Computed values

CdI2-type HfTe2 was studied in LDA, where its density of states within about 0.2 eV of the Fermi energy equals 0.317 states/eV per atom and its Fermi-surface average of vF equals 5.568 10⁵ m/s.
Within PBE, Be1 P1 S4 Y3 [P-43m, cubic] (-3% biaxial strain in the (001) plane) is found to have a computed smallest valence-to-conduction band gap at the same k-point of 1.528 eV.
I4 S2 Sb4 Se1 Te1 [Pm, monoclinic] (+1.2% shear strain between [010] and [100]) was studied in PBE+D3(BJ), where its CBM effective mass equals 0.31 m_e.
O4 Sc1 Ta1 [P-4m2, tetragonal] was studied in r2SCAN (remark: doubtful: it includes the strain energy of another functional's geometry), where its formation energy per atom equals -3.36 eV atom⁻¹.